Computed values

When AuCu3-type UIr$_3$ is calculated with HSE06, the density of states within about 0.2 eV of the Fermi level is 0.679 states/eV per atom, the mean Fermi velocity is 3.670 10⁵ m/s, the shear modulus (Hill average) is 153.6 GPa, the Young's modulus (Hill average) is 396.3 GPa, the elastic constant C11 is 511.1 GPa and the elastic constant C12 is 216.1 GPa.
We ran LDA on Ni$_2$In (Cmcm) and found that its density of states within about 0.2 eV of the Fermi level is 0.716 states/eV per atom.
When Sc$_4$PtNi$_2$Ga (R$\bar{3}$m) is calculated with PBEsol, the density of states within about 0.2 eV of the Fermi level is 0.652 states/eV per atom, the shear modulus (Hill average) is 45.30 GPa, the Young's modulus (Hill average) is 120.5 GPa, the elastic constant C11 is 185.8 GPa, the elastic constant C12 is 89.27 GPa and the elastic constant C13 is 80.17 GPa.
We ran r2SCAN on B2 PdAl (under biaxial strain of +1.6% in the (001) plane) and found that its density of states within about 0.2 eV of the Fermi level is 0.303 states/eV per atom and its mean Fermi velocity is 10.90 10⁵ m/s.
We ran SOGGA on Zr$_2$PdSi$_2$ (C2/m) and found that its density of states within about 0.2 eV of the Fermi level is 0.440 states/eV per atom.
When Ag$_4$Ni$_4$Bi (I4/mmm) is calculated with PBEsol, the density of states within about 0.2 eV of the Fermi level is 0.975 states/eV per atom, the spin polarisation near the Fermi level is -6.92 %, the shear modulus (Hill average) is 38.31 GPa, the Young's modulus (Hill average) is 104.9 GPa, the elastic constant C11 is 200.3 GPa and the elastic constant C12 is 81.66 GPa.
When Ti$_2$NbCo$_3$ (Amm2) (at 2.5 gigapascals) is calculated with PBEsol, the density of states within about 0.2 eV of the Fermi level is 1.323 states/eV per atom, the spin polarisation near the Fermi level is -26.72 % and the largest spin moment on one atom is 1.065 μB.
We ran LDA on IrZn2Ge (P63/mmc) and found that its density of states within about 0.2 eV of the Fermi level is 0.200 states/eV per atom.
We ran OFR2 on Rh$_3$Al (Pmmn) and found that its density of states within about 0.2 eV of the Fermi level is 0.870 states/eV per atom.
We ran HISS on Y2C (R-3m) and found that its density of states within about 0.2 eV of the Fermi level is 0.371 states/eV per atom, its mean Fermi velocity is 1.960 10⁵ m/s, its shear modulus (Hill average) is 43.54 GPa, its Young's modulus (Hill average) is 109.0 GPa, its elastic constant C11 is 180.7 GPa and its elastic constant C12 is 44.41 GPa.
When Fe$_7$Pt (Pmmm) is calculated with OFR2, the density of states within about 0.2 eV of the Fermi level is 0.557 states/eV per atom, the spin polarisation near the Fermi level is -40.31 % and the largest spin moment on one atom is 2.864 μB.
When Ti$_2$W$_2$Co$_2$NiPt (Cmmm) (under biaxial strain of +1% in the (001) plane) is calculated with LDA, the density of states within about 0.2 eV of the Fermi level is 0.960 states/eV per atom.
We ran LDA on ScVFe$_2$C (P4/mmm) and found that its density of states within about 0.2 eV of the Fermi level is 1.315 states/eV per atom.
When Pt2NiSi2 (P3m1) is calculated with PBEsol, the density of states within about 0.2 eV of the Fermi level is 0.679 states/eV per atom.
We ran PBEsol+SOC on Mn$_2$PtPdNi$_2$ (P4/mmm) (at 2 gigapascals) and found that its density of states within about 0.2 eV of the Fermi level is 1.044 states/eV per atom, its largest spin moment on one atom is 3.532 μB and its largest orbital moment on one atom, in size is 0.040 μB.
We ran PBEsol on rocksalt InSb (Fm$\bar{3}$m) and found that its density of states within about 0.2 eV of the Fermi level is 0.614 states/eV per atom and its mean Fermi velocity is 10.24 10⁵ m/s.
When Ru$_4$Ni (Immm) is calculated with MS-B86bl, the density of states within about 0.2 eV of the Fermi level is 0.931 states/eV per atom.
When Ni2In3Bi (Fmm2) is calculated with BEEF-vdW, the density of states within about 0.2 eV of the Fermi level is 0.533 states/eV per atom.
We ran PBEsol+SOC on Mn$_2$NbB$_4$ (Immm) and found that its density of states within about 0.2 eV of the Fermi level is 0.372 states/eV per atom, its largest spin moment on one atom is 1.922 μB and its largest orbital moment on one atom, in size is 0.010 μB.
We ran WC on HfTiP (P$\bar{6}$2m) (+1% axial strain in the [11$\bar{2}$0] direction) and found that its density of states within about 0.2 eV of the Fermi level is 0.925 states/eV per atom.
When Sn$_3$SSe$_2$Te$_3$ (P3m1) (fixed Pt$_3$SSe$_2$Te$_3$ cell) is calculated with N12 (remark: doubtful), the density of states within about 0.2 eV of the Fermi level is 0.385 states/eV per atom.
When InGaAsSb (Pmmn) (fixed InAlAsSb cell) is calculated with r2SCAN (remark: doubtful), the density of states within about 0.2 eV of the Fermi level is 0.374 states/eV per atom.
We ran BEEF-vdW on Al5As2Sb3 (R-3m) and found that its density of states within about 0.2 eV of the Fermi level is 0.395 states/eV per atom.
When V$_7$Mn (I4/mmm) is calculated with optB88-vdW, the density of states within about 0.2 eV of the Fermi level is 1.416 states/eV per atom.